Calculated properties

Task: estimate the HISS result for wurtzite GaN (based on the r2SCAN crystal structure).
Answer: calculated least direct gap 4.05 eV
Measurements on it find a band gap of 3.44 eV (direct).

Task: estimate the rVV10 result for K2O2 (space group Cmce).
Answer: calculated least direct gap 2.33 eV

Task: estimate the r²SCANh result for TbMnO3 (terbium manganese oxide) (space group Pnma).
Answer: formation energy -3.06 eV per atom

Task: estimate the r²SCAN0 result for GdAl2 intermetallic (space group Fd-3m).
Answer: volume 20.6 Å³ per atom